Formula; Space group; Case; Method; Remark; Result
calcium gold copper germanide (CaAuCuGe2); I-4m2, No. 119; (1 0 0) facet, 8.5 Å thick film; HSE06 hybrid DFT; doubtful: it includes the strain energy of another functional's geometry; surface energy 1.0 J/m²
Na2BaSiSe4; I-42m, No. 121; Se_Na⁰, vs. pure elements, 32 atoms/cell; r2SCAN meta-GGA; -; formation energy 3.8 eV
Be2SnSiSb2As2; P1, No. 1; -; r2SCAN meta-GGA; -; mean distance from Sb to its 4 nearest neighbours 2.579 Å
CaFeCoC2; I-4m2; (100) surface, 6.8 Å film; r2SCAN meta-GGA; -; electron affinity 4.2 eV